Simulation summary

[HSE] bixbyite In2O3, Ru substituting for In (Ru_In), at the 8a Wyckoff position with 6 O nearest neighbours, average distance 2.18 Å (remark: less sure for a partly filled d or f shell; a charge may not be stable; the carriers may be the host's own; the host's gap may be too narrow): (3+/2+) charge transition level above the VBM = 0.00 eV, (3+/2+) charge transition level below the CBM = 2.60 eV
[HSE] Ge on Sn's site in free-standing monolayer 1T-SnS2 (remark: one charge is never the lowest in HSE06 (negative U); such values missed their lab check): (2+/1+) charge transition level above the VBM = 0.87 eV, (2+/1+) charge transition level below the CBM = 1.65 eV, ε(+2/+1) − E_vac = -6.57 eV
[r2SCAN with HSE06 band edges] ceria (CeO2) (space group Fm-3m, no. 225), interstitial Cr atom (Cr_i) (remark: a lower state may be missing; less sure for a partly filled d or f shell; r2SCAN misplaces the host's 4f levels; an unsure finite-size correction; the host's gap may be too narrow): (5+/4+) charge transition level above the VBM = 0.61 eV, (5+/4+) charge transition level below the CBM = 3.02 eV, (4+/3+) charge transition level above the VBM = 1.53 eV, (4+/3+) charge transition level below the CBM = 2.10 eV
[DD-r2SCAN] Si, substitutional B dopant adjacent to a substitutional Ga dopant (B_Si–Ga_Si), most favourable atomic arrangement for each defect charge (remark: the pair may not be bound): (1-/2-) charge transition level above the VBM = 0.44 eV, pressure derivative of the (-1/-2) level position above the valence-band maximum = -9 meV/GPa, shift per unit pressure of the (-1/-2) trap depth measured from the conduction band edge, EC − ET = -8 meV/GPa
[dielectric-dependent range-separated hybrid r2SCAN] Br on S's site in free-standing monolayer 1T-HfS2 (remark: a shallow level, mostly set by the cell's size; depends on the cell's size; such values missed their lab check): (1+/0) charge transition level above the VBM = 2.37 eV, (1+/0) charge transition level below the CBM = 0.68 eV, ε(+1/0) − E_vac = -5.12 eV
[r²SCAN] InGaZnO4 (space group P2/m, no. 10), Li substituting for Zn adjacent to the O vacancy (Li_Zn–V_O), cation-ordered structure, O site coordinated by 3 In + 1 Zn, average distance 2.12 Å, total magnetic moment 0 μB for q = +1 and 1 μB for q = 0, metastable configuration for q = +1 (remark: one charge is never the lowest (negative U); one charge would lose its carrier to a band; this method missed its lab check): (1+/0) charge transition level above the VBM = 1.82 eV, (1+/0) charge transition level below the CBM = -0.02 eV
[r²SCAN] zinc blende Si0.5Ge0.5, Re substituting for Si (Re_Si), ordered-alloy cell, N↑ − N↓ equivalent to 1 μB with defect charge 0 and 0 μB with defect charge -1 (remark: this method missed its lab check): (0/1-) charge transition level above the VBM = 0.24 eV, (0/1-) charge transition level below the CBM = 0.54 eV
[DD-r2SCAN] wurtzite BeO (space group P63mc), B on Be's site, in its lowest form at each charge (remark: not checked against measurements): (1-/3-) charge transition level above the VBM = 9.85 eV, pressure derivative of the (-1/-3) level position above the valence-band maximum = 45 meV/GPa, shift per unit pressure of the (-1/-3) trap depth measured from the conduction band edge, EC − ET = 6 meV/GPa
[r²SCAN] O-site N in amorphous Ga-Zn mixed oxide ([Ga]:[Zn] = 5:1), at the oxygen site bound to gallium at 1.90 and 1.92 Å and to zinc at 2.01 and 2.12 Å prior to defect formation (remark: a learned potential made the glass; not checked against measurements, and a related check on crystals missed; one site in one model): (1+/1-) charge transition level above the VBM = 0.84 eV
[HSE] alpha-Al2O3 (space group R-3c, no. 167), Fe substituting for Al (Fe_Al), net magnetization 3 μB (q = +2), 2 μB (q = +1): (2+/1+) charge transition level above the VBM = 0.57 eV, (2+/1+) charge transition level below the CBM = 7.54 eV
[HSE] O_i defect in amorphous In-Ga-Zn oxide, cation ratio In:Ga:Zn = 1:1:2, local structure when q = 0: peroxide unit, O–Ga/O–Zn = 1.96/2.06 Å for one O and 1.88/1.93 Å for the other (remark: a learned potential made the glass; not checked against measurements, and a related check on crystals missed; one site in one model): (0/2-) charge transition level above the VBM = 1.03 eV
[r2SCAN with HSE06 band edges] 4H-SiC, Cd substituting for C (Cd_C), Wyckoff 2b site, 4-fold coordinated by Si, mean neighbour distance 1.88 Å (remark: the host's gap may be too narrow): (2+/1+) charge transition level above the VBM = 1.55 eV, (2+/1+) charge transition level below the CBM = 1.59 eV, (1+/0) charge transition level above the VBM = 1.97 eV, (1+/0) charge transition level below the CBM = 1.17 eV, (0/1-) charge transition level above the VBM = 2.75 eV, (0/1-) charge transition level below the CBM = 0.39 eV